formula & space group & case & experiment & method & WF [eV] \\
\hline
Li1 Sb2 Sc3 Te2(0001) & #166 & - & - & r²SCAN & 3.37 \\
P1 Re2(210) & #62 & - & - & r²SCAN & 4.85 \\
Mo3 N6 Ta1(11$\bar{2}$0) & #193 & - & - & r²SCAN & 4.09 \\
body-centered cubic elemental tantalum(310) & - & - & Ta (bcc, Im-3m): work function 4.1 eV (average apparent electron work function) & r²SCAN & 3.84 \\
AuCd-type MoIr(100) & - & - & - & r²SCAN & 4.81 \\
Cu2 Si1 Sr1(061) & #63 & - & - & r²SCAN & 3.29 \\
Ta3Sn2C2 & P63/mmc & (0001) surface & - & r²SCAN & 4.95 \\
N3 Y2 Zr1(10$\bar{1}$2) & #194 & - & - & r²SCAN & 2.98 \\
Al2 Hf1(311) & #65 & - & - & r²SCAN & 4.36 \\
B4 Co4 Y1(103) & #137 & - & - & r²SCAN & 4.23 \\
Ga1 Ge3 Nb5(10$\bar{1}$2) & #193 & - & - & r²SCAN & 4.07 \\
Pt4 Si1(113) & #129 & - & - & r²SCAN & 5.50 \\